First-principles data

Task: estimate the PBEsol+D3(BJ) result for an atomically thin sheet of BiTe2 in C2/m, No. 12 (3L) (remark: doubtful).
Answer: average electron effective mass 0.17 m_0

Task: estimate the PBEsol+DMFT result for Y at the La position (18-fold site) in LaCo4B in P6/mmm, No. 191 (1 in every 6 substituted).
Answer: largest lasting magnetic moment of any d shell in the paramagnetic regime 1.094 μB and largest instantaneous d-shell moment m_inst 1.680 μB

Task: estimate the HSE06 result for Sb at the Se position in c-sodium tetraselenophosphate (1 in every 16 substituted).
Answer: ΔE_sub 2.5 eV

Q: What does WC give for RbK2Mn2F7 in I4/mmm, No. 139 (remark: not the ground state)?
A: The largest atomic spin magnetic moment is 4.594 μB.

Q: What does r2SCAN+D3(BJ) give for a (0 1 0)-oriented Pd5CuGa6 surface in Cmmm, No. 65 (slab thickness = 13.0 Å)?
A: The computed E_gap is 0.0 eV.

Q: What does PBEsol give for a (11-20)-oriented SrNiAl2 surface in R3m, No. 160 (slab thickness = 10.5 Å) (remark: doubtful)?
A: The D(E) averaged from about 0.2 eV below to about 0.2 eV above EF is 0.672 states/eV per atom.

Q: What does PBEsol give for WCrFeAl in F-43m, No. 216?
A: The bulk modulus B0 is 244 GPa.

Task: estimate the PET-OMAD-S (machine-learned potential) result for a neutral Hg vacancy (site 2 of 4) in Hg4ZnSe2Te3 in Cm, No. 8 (30-site supercell, all Δμ = 0 relative to the elemental phases).
Answer: ΔEf 1.1 eV

Experimentally, Cu2ZnSiS4 (Pmn21) has an optical gap of 3.25 eV (orthorhombic wurtz-stannite, optical band edge).
Q: What does DD-r2SCANH give for Cu2ZnSiS4 in Pmn21?
A: The computed largest spacing between adjacent energy levels near the Fermi level is 2.869 eV and the computed HOMO-LUMO gap is 2.869 eV.

Task: estimate the r2SCAN result for Mo at the vanadium position (5-fold site) in barium pyrovanadate (Ba2V2O7) in P-1, No. 2 (1 in every 8 substituted) (remark: doubtful: the cell isn't fully relaxed).
Answer: total spin moment per cell 1 μB and largest atomic spin magnetic moment 0.371 μB

Q: What does PBEsol give for a neutral P-on-Be antisite defect in Sr2BeP2 in Cmc21, No. 36 (30-site supercell, all Δμ = 0 relative to the elemental phases)?
A: The ΔEf is 0.8 eV.

Task: estimate the PBEsol result for Sc6ON4 in C2/m, No. 12.
Answer: D(E) averaged from about 0.4 eV below to about 0.4 eV above EF 0.272 states/eV per atom, G_Hill 131.1 GPa, Young's modulus E in the Hill approximation 314.0 GPa, highest zone-center phonon frequency of the computed cell 564.5 cm^-1, ΔE_mix vs. C2/m Sc6N5 and C2/m Sc6O5 -39.91 meV/atom and Poisson's ratio (Voigt–Reuss–Hill average) 0.198

Q: What does r2SCAN give for a (1 1 0)-oriented Y5Ag surface in P4/mmm, No. 123 (slab thickness = 10.0 Å)?
A: The average nearest-neighbour interatomic distance is 3.220 angstrom, the vertical distance between the film's topmost and bottommost nuclei is 7.337 angstrom and the shortest interatomic distance d_min is 3.004 angstrom.

Task: estimate the r2SCAN result for a (111) film of Ti3Ga (about 9 Å thick, with Al for the outermost Ga) (remark: doubtful).
Answer: work function Φ 4.5 eV

Task: estimate the MS1 result for Se at the Sn position in cadmium tin phosphide chalcopyrite (1 in every 8 substituted) (remark: doubtful: it includes the strain energy of another functional's geometry).
Answer: ΔE_sub 2.6 eV

Task: estimate the PET-MAD-S 1.6 (machine-learned potential) result for PtGeTe in Pca21, No. 29 (remark: without LO-TO splitting).
Answer: highest Γ-point phonon frequency 225 cm^-1

Q: What does MS0 give for Hf3S2SeTe3 in P31m?
A: The computed HOMO-LUMO gap is 0.000 eV.

Q: What does PBEsol give for Sc at the Pt position in L12 PtNi3 in Pm-3m, No. 221 (1 in every 8 substituted)?
A: The D(E) averaged from about 0.4 eV below to about 0.4 eV above EF is 1.481 states/eV per atom, the spin polarization near the Fermi level is -47.27 %, the total spin moment per cell is 15.91 μB and the largest atomic spin magnetic moment is 0.634 μB.

Task: estimate the LDA result for In at the Hf position in Hf4Co7Ge6 in Im-3m, No. 229 (1 in every 8 substituted) (remark: doubtful: it includes the strain energy of another functional's geometry).
Answer: ΔE_sub 2.7 eV

Task: estimate the PET-MAD-S 1.6 (machine-learned potential) result for Pb at the Ge position in Pd6Ge2As in P31m, No. 157 (1 in every 12 substituted).
Answer: ΔE_sub 0.9 eV

Q: What does HSE06 give for a neutral As vacancy in Fr2GeAs2 in C2/c, No. 15 (30 atoms per supercell)?
A: The computed HOMO-LUMO gap is 0.588 eV, the total spin moment per cell is 1 μB and the largest atomic spin magnetic moment is 0.162 μB.

Q: What does MACE-MPA-0 (machine-learned potential) give for Co3NiCu3 in R3m, No. 160?
A: The V/N is 11 A^3/atom.

Task: estimate the r2SCAN-L result for Cd at the Pd position (next to 3 Ag and 9 Pd) in Pd6Ag2Cu3 in R-3m, No. 166 (Cd doping level: 16.7%).
Answer: D(E) averaged from about 0.4 eV below to about 0.4 eV above EF 0.565 states/eV per atom

Task: estimate the r2SCAN result for a neutral Cr-on-Ti antisite in TiCrCo2 in P4/mmm (32-atom cell, from the pure elements) (remark: doubtful).
Answer: ΔEf 1.8 eV